Calculations on the aqueous cleavage of the Si-C bond of SiF3-C≡CH (a cluster model of a low-k film, as made or after a plasma) by water (neat H₂O, associative path, 3 added explicit H₂O) with PBE0-D3(BJ)/SMD//B3LYP-D4 (remark: this method missed its lab check; no saddle was found, so a constrained structure stands in for it; in ωB97M-V/SMD it lies below a neighboring minimum, so is no barrier from that side) yield a G_rel of the 1st TS (forming Si–O bond, 25 °C, zero at separated reactants) of 18.7 kJ/mol.
Calculations on the cyclo-CCCHCH(O)CH adsorption structure on Ir(100) with RPBE//rev-vdW-DF2 (remark: the same calculation in rev-vdW-DF2 missed its lab check) yield an energy of formation from H2O(g), CH4(g) and H2(g) of 7.65 eV.
Calculations on P on Si's site next to interstitial H in alpha-quartz SiO2 (space group P3221) (net spin 0 μB at charge 0 and 1 μB at charge -1) with DD-r²SCAN (remark: one charge is never the lowest (negative U); one vibration describes it poorly; such values missed their lab check) yield a Huang–Rhys S of the final charge state 0 after a vertical transition at the geometry of charge state -1 of 88, an effective phonon frequency ħΩ for charge state 0 in the 0/-1 configuration coordinate diagram of 26 meV, an effective phonon frequency ħΩ for charge state -1 in the 0/-1 configuration coordinate diagram of 36 meV and a luminescence band width at 0 K for capture of a hole by the defect with charge -1 of 0.67 eV.
With r²SCAN on r²SCAN+rVV10 geometries, we obtain for a C atom (in C9H24HfN3; bonded to 3 H and C; one of 3 alike) of the adsorbed product of the step O-H* + Hf(NEtMe)4 → O-Hf(NEtMe)3* + HNEtMe on (0001) face of alpha-phase Al2O3, hydroxylated to 5.1 terminally bound and 5.1 bridge-bonded OH per nm² (adsorption density 0.73 nm⁻²) (remark: the product may have lower forms) a Q_Bader of C (ground state) of 0.03 e, a final-state Bader charge of C, including the core-hole charge of -1.10 e, a number of electrons gained by the adsorbate on core-hole formation from Bader analysis, which overestimates the charge transfer of 0.08 and an initial-state C 1s CLS range over like atoms (max − min) of 0.09 eV.
With DFT-PBEsol, we obtain for boron diffusion along the (11-22)[1-100] symmetric tilt grain boundary in hexagonal close-packed ruthenium (remark: the same calculation in r2SCAN missed its lab check) a ΔE_seg (reference: most stable solute site in bulk Ru, negative = segregation favored) of -1.62 eV.
Calculations on an H atom (neighbours Ga at 1.57 Å (which has 3 O), Zn at 1.75 Å (4 O); nearest O at 2.31 and 2.47 Å) at an O vacancy with one H 4.2 Å away (charge -1; as H on metal; the missing O was bonded to 1 Ga and 3 Zn; the metals nearest to the vacant site are Zn at 1.4 Å, Zn at 1.4 Å, Zn at 1.6 Å, Zn at 3.4 Å and Zn at 3.4 Å) in amorphous 1:3:6 indium-gallium-zinc oxide with DFT-r2SCAN (remark: such values missed their lab check, which had only other elements; a learned potential made the glass; metals trap two of the electrons, and in HSE06 such forms are almost never as stable as charge +1) yield a ²H quadrupole coupling constant C_Q of 0.096 MHz and a η (EFG) of 0.15.
With r²SCAN on r²SCAN+rVV10 geometries, we obtain for a surface Cl atom (with no bond; accepting an H bond from O; 1.0 Å below the adsorbate-free surface's top heavy atom) beside reacted BuPO3H2 (bonded to the surface, from which Cl came loose) on Cl–Si(100)(2×1) with one Si–Cl bond per dimer atom (adsorption density 0.42 nm⁻²) (remark: other products may be lower) a Q_Bader of Cl (ground state) of -0.71 e and a final-state Bader charge of Cl, including the core-hole charge of -0.05 e.
Calculations on Rh_{Al} in ordered In0.5Al0.5P (space group P-4m2) with DD-RSH-CAM (remark: a charge may not be stable) yield a highest stable charge q of 2 e.